DFT results

Crystal  Symmetry  Theory  Remark  Formation energy [eV/atom]  observed
AlS2  P-1  rev-vdW-DF2  -  -0.91  -
zinc-blende InSb  F-43m  HSE06 hybrid DFT  -  -0.23  formation enthalpy = -30.5 kJ/mol (zincblende, 300 K)
Ti2WSn  Cmcm  MACE-MPA-0 (machine-learned potential)  -  -0.22  -
Pd6AlSb  Amm2  N12  doubtful: it includes the strain energy of another functional's geometry  -0.58  -
Nb2Pd  P4/nmm  optPBE-vdW  -  -0.23  -
SrLiTeF  P4/nmm  r2SCAN meta-GGA  -  -2.57  -
Sr2BiTaO6  Fm-3m  DFT (PBEsol)  -  -2.52  -
C8H18N2Te4  C2/m  DFT-LDA  doubtful: it includes the strain energy of another functional's geometry  -0.04  -
La2CF2  R-3m  vdW-DF-cx  doubtful: it includes the strain energy of another functional's geometry  -2.34  -
ScInS2  R-3m  r2SCAN meta-GGA  -  -1.51  -
ordered Hf1.5Zr1.5TaN  Fmmm  PET-OMAD-S (machine-learned potential)  -  -0.77  -
HgBe3S3Te  R3m  DFT-LDA  doubtful: it includes the strain energy of another functional's geometry  -0.75  -
CaNiSnGe2  I4mm  WC  doubtful: it includes the strain energy of another functional's geometry  -0.44  -
Cd3AlGa2Bi3Te3  Cc  r2SCAN meta-GGA  -  -0.27  -
V4Mo3  R-3m  RPA@r²SCAN  -  -0.11  -
Co2ZnGa  I4/mmm  r2SCAN meta-GGA  doubtful: it includes the strain energy of another functional's geometry  -0.04  -